Simulation summary

When ZnCdGa4O8 (space group C2/m) is calculated with GW (G0W0@PBEsol), the computed smallest direct gap is 2.574 eV. We ran HISS on trigonal Ca2Li3 (space group P-3m1, trigonal) (remark: without LO-TO splitting) and found that its top optical phonon is 383 cm-1.